First-principles data

At the r²SCAN level, Ca2Pd2Sn3Ge in Cm shows an E_form of -0.66 eV atom⁻¹.
According to PET-OMat-S (machine-learned potential), monoclinic Hf2Nb2CN3 in P2/m, monoclinic has an E_form of -1.21 eV atom⁻¹.
According to r²SCAN, tetragonal Ta12Os3Ru in I4/mmm, tetragonal has an E_form of -0.32 eV atom⁻¹.
As measured, CuO (C2/c) has a formation enthalpy of -156.1 kJ/mol (298 K). According to HSE06, tetragonal cupric oxide in I4/m, tetragonal (remark: doubtful: it includes the strain energy of another functional's geometry) has an E_form of -0.32 eV atom⁻¹.
According to LDA, orthorhombic Mg3Ag2Ga9 in Immm, orthorhombic (remark: doubtful: it includes the strain energy of another functional's geometry) has an E_form of -0.11 eV atom⁻¹.
At the LDA level, monoclinic Ag4Hg2Sn2Se7S in Pm, monoclinic (remark: doubtful: it includes the strain energy of another functional's geometry) shows an E_form of -0.13 eV atom⁻¹.
At the r²SCAN level, trigonal BaSr2Pb2Nb4O15 in P3m1, trigonal shows an E_form of -2.88 eV atom⁻¹.
At the r2SCAN+SOC level, monoclinic Sc3Hf2ZrN6 in C2/m, monoclinic (remark: doubtful: it includes the strain energy of another functional's geometry) shows an E_form of -2.11 eV atom⁻¹.
At the r2SCAN-L level, Mg4NbPd5 in P4/mmm (remark: doubtful: it includes the strain energy of another functional's geometry) shows an E_form of -0.58 eV atom⁻¹.
According to rev-vdW-DF2, monoclinic TiSn2Pt2Se10 in C2/m, monoclinic (remark: doubtful: it includes the strain energy of another functional's geometry) has an E_form of -0.47 eV atom⁻¹.
At the r²SCAN level, rhombohedral Y4PdCu2Zn in R-3m, rhombohedral shows an E_form of -0.45 eV atom⁻¹.
At the optPBE-vdW level, Fe6Ga4Si5Ge3 in Amm2 (remark: doubtful: it includes the strain energy of another functional's geometry) shows an E_form of -0.13 eV atom⁻¹.
At the r2SCAN+SOC level, cubic Ir4Rh4Zn4AlIn3 in P-43m, cubic (remark: doubtful: it includes the strain energy of another functional's geometry) shows an E_form of -0.40 eV atom⁻¹.
According to r2SCAN+D3(BJ), monoclinic HfVSe3Te in Cm, monoclinic (remark: doubtful: it includes the strain energy of another functional's geometry) has an E_form of -1.02 eV atom⁻¹.
At the AM05 level, LaGaO3 in Imma (remark: doubtful: it includes the strain energy of another functional's geometry) shows an E_form of -2.72 eV atom⁻¹.
According to SOGGA, monoclinic BiGaSe3 in P2_1/m, monoclinic (remark: doubtful: it includes the strain energy of another functional's geometry) has an E_form of -0.36 eV atom⁻¹.
According to LDA, tetragonal Cs4TlCl5 in I4, tetragonal (remark: doubtful: it includes the strain energy of another functional's geometry) has an E_form of -1.88 eV atom⁻¹.
According to rVV10, triclinic AuAlClBr3 in P1, triclinic has an E_form of -1.04 eV atom⁻¹.
At the BLYP level, monoclinic Au5Ag2 in C2/c, monoclinic (remark: doubtful: it includes the strain energy of another functional's geometry) shows an E_form of 0.04 eV atom⁻¹.
At the r2SCAN+rVV10 level, tetragonal Pb3SeTe2 in P4/nmm, tetragonal (remark: doubtful: it includes the strain energy of another functional's geometry) shows an E_form of -0.55 eV atom⁻¹.
According to HSE06+D3(BJ), a sheet of TaSn3S2Se6 in P2/m (1 layer) (remark: doubtful: it includes the strain energy of another functional's geometry) has an E_form of -0.42 eV atom⁻¹.
According to HSE06+D3(BJ), a 2D form of monoclinic Hf3TaSe8 in P2/m, monoclinic (1 layer) (remark: doubtful: it includes the strain energy of another functional's geometry) has an E_form of -1.17 eV atom⁻¹.
According to MACE-MPA-0 (machine-learned potential), monoclinic Mo4As3P in Pm, monoclinic has an E_form of -0.34 eV atom⁻¹.
At the r²SCAN level, monoclinic Sc6AsP2Sb2Bi in C2/m, monoclinic shows an E_form of -1.32 eV atom⁻¹.
At the PET-OMat-S (machine-learned potential) level, cubic TiTaWAl in F-43m, cubic shows an E_form of -0.17 eV atom⁻¹.
According to HSE06, orthorhombic La2AlGa in Cmcm, orthorhombic has an E_form of -0.60 eV atom⁻¹.
Experimentally, Bi2Se3 (R-3m) has a formation enthalpy of -139.95 kJ/mol, or -0.2901 eV/atom. At the PBEsol level, monoclinic bismuth selenide in P2_1/m, monoclinic shows an E_form of -0.36 eV atom⁻¹.
According to r²SCAN, orthorhombic K4Pd2H6BrCl in Imm2, orthorhombic has an E_form of -0.70 eV atom⁻¹.
At the r²SCAN level, tetragonal Na2RaSnSe4 in I-42m, tetragonal shows an E_form of -1.32 eV atom⁻¹.
At the PBEsol level, tetragonal YRh2Zn2 in P4/mbm, tetragonal shows an E_form of -0.52 eV atom⁻¹.
At the MS1 level, monoclinic Bi2Se3O10 in C2/c, monoclinic (remark: doubtful: it includes the strain energy of another functional's geometry) shows an E_form of -0.97 eV atom⁻¹.
At the r²SCAN level, orthorhombic AgAsSe in Pnma, orthorhombic shows an E_form of -0.09 eV atom⁻¹.